{"formula": "amorphous indium gallium zinc oxide with an atomic ratio of In:Ga:Zn = 1:2:1", "case": "O atom (bonded to 3 Ga; 3.70 Å from the defect) at an O vacancy (charge 0; the missing O was bonded to 1 In, 1 Ga and 1 Zn; nearest metals Ga at 1.6 Å, Zn at 1.8 Å, In at 2.5 Å, Zn at 3.2 Å and Ga at 3.3 Å)", "xc": "r2SCAN", "remark": "not checked against measurements; a learned potential made the glass; with the core hole its sign may differ", "initial-state chemical shift of the O 1s binding energy from its mean in the defect-free film [eV]": 0.41, "initial-state O 1s core-level binding energy shift relative to the same atom in the defect-free structure [eV]": -0.02}
{"formula": "amorphous indium gallium zinc oxide with an atomic ratio of In:Ga:Zn = 1:1:2", "case": "O atom (bonded to 1 In and 3 Zn; 3.00 Å from the defect) at an O vacancy (charge +2; the missing O was bonded to 2 In and 2 Zn; nearest metals Zn at 2.3 Å, In at 2.3 Å, In at 2.3 Å, Zn at 2.8 Å and Zn at 3.2 Å)", "xc": "r2SCAN", "remark": "not checked against measurements; a learned potential made the glass; without the cell's charged background, about 0.2 eV higher per unit of positive charge; with the core hole its sign may differ", "initial-state chemical shift of the O 1s binding energy from its mean in the defect-free film [eV]": 0.30, "initial-state O 1s core-level binding energy shift relative to the same atom in the defect-free structure [eV]": 0.44}